First-principles data

formula, space group, functional, remark, result
In2Bi, Immm, r²SCAN+rVV10, -, "bismuth 6p band centre (filled states only, Fermi level at zero) -2.59 eV"
NiRh3Sc4, P4/mmm, r2SCAN, -, reflectance at 450 nm 30 %; reflectance at 550 nm 41 %; reflectance at 633 nm 56 %; reflectance at 650 nm 57 %
AlLaNi, C2/m, r2SCAN, -, formation energy -0.5 eV per atom
YNbNi10, Pmmm, r2SCAN, -, magnetic moment per atom 0.3 μB/atom
Ir3MnZr4, I4/mmm, r2SCAN, -, ε2^inter(0.5 eV) 99; ε2^inter(0.75 eV) 65; ε2^inter(1 eV) 42; ε2^inter(1.25 eV) 29; ε2^inter(1.5 eV) 26; ε2^inter(2 eV) 19
WMoRh4, C2/m, r2SCAN, -, "W 5d electron count per atom (filled states) 4.7; tungsten 5d band centre (filled states only, Fermi level at zero) -3.05 eV; Mo 4d electron count per atom (filled states) 5.1; molybdenum 4d band centre (filled states only, Fermi level at zero) -2.87 eV; Rh 4d electron count per atom (filled states) 8.2; rhodium 4d band centre (filled states only, Fermi level at zero) -2.98 eV"
Ca2ZnGa, Amm2, r2SCAN, -, ρλ figure of merit along the worst transport axis 35.8 ×10⁻¹⁶ Ω m²
CsPuSe3Zn, Cmcm, r²SCAN+rVV10 shifted to the HSE06 gap, -, theoretical absorption onset energy minus bandgap 0.58 eV; threshold energy for direct absorption of 10 per micrometer 2.77 eV; 589 nm absorption coefficient due to k-conserving transitions 0.00 per μm; theoretical maximum power conversion efficiency of a 0.5 μm thick solar cell from direct absorption 9.5 %
DyCo4B, P6/mmm, r2SCAN, -, average QTAIM atomic volume of Dy 14.9 Å³; average QTAIM atomic volume of Co 12.5 Å³; average QTAIM atomic volume of B 8.2 Å³
Sb2ScZr, R-3m, r²SCAN+rVV10, -, incompressibility 85 GPa
CoMn2Te4, C2/m, r2SCAN, -, average QTAIM atomic volume of Co 13.0 Å³; average QTAIM atomic volume of Mn 12.9 Å³; average QTAIM atomic volume of Te 31.6 Å³
HfZrAuC, R3m, r2SCAN, -, ε2^inter(3 eV) 10; ε2^inter(5 eV) 8.3
W2MoTe2Se4, P3m1, r²SCAN+rVV10, -, in-plane (ab) hole effective mass 0.58 m0
MgS2Zn, Pmc2_1, r2SCAN, -, E(VB) − E(VB−1) 0.00 eV
CuRbS2SeTi, P2_1/m, r2SCAN, -, density of states effective mass for electrons 2.6 m0; CB effective density of states at 300 K 1e+20 cm⁻³; energy separation between the two lowest conduction bands 0.01 eV; hole mass 0.84 m0; valence-band density-of-states effective mass 1.9 m0; VB effective density of states at 300 K 6.3e+19 cm⁻³
Er2Mn3Si5, P4/mnc, r2SCAN, -, CIE 1976 lightness 75; a* (CIELAB colour) 0.00; b* 1; CIELAB chroma C* 1
InIr2RhSn2Y3, Amm2, r2SCAN, -, main component Vzz of the EFG tensor at Rh 7.12 ×10²¹ V/m²; Rh quadrupolar asymmetry parameter ηQ 0.19; main component Vzz of the EFG tensor at In 2.18 ×10²¹ V/m²; In quadrupolar asymmetry parameter ηQ 0.89; In quadrupolar coupling constant CQ (absolute value) 40.7 MHz; highest nuclear quadrupole resonance frequency of indium 6.33 MHz
Br6HgU, P-1, r²SCAN+U, -, magnetic moment per atom 0.0 μB/atom
ZrTi2Si, Cmcm, r2SCAN, -, distance between the nearest titanium and silicon atoms 2.59 Å; distance between the nearest zirconium and silicon atoms 2.77 Å
BiS8Tl4Y3, R-3m, r²SCAN+rVV10, -, average net Bader charge per Tl atom 0.61 e; average net Bader charge per Y atom 2.02 e; average net Bader charge per Bi atom 1.37 e; average net Bader charge per S atom -1.24 e
CCoRh2Sc, P4/mmm, r2SCAN, -, ρλ figure of merit along the worst transport axis 40.5 ×10⁻¹⁶ Ω m²
Ni9Pt2Rh, P4/mmm, r2SCAN, -, magnetic polarization J 0.76 T; spin polarization at EF -75 %
Ti2TaPd9, P4/mmm, r2SCAN, -, electronic density of states at the Fermi level N(EF) 0.64 per eV per atom
BiSn4S5, I4, r²SCAN+rVV10, elastically unstable, density 5.64 g/cm³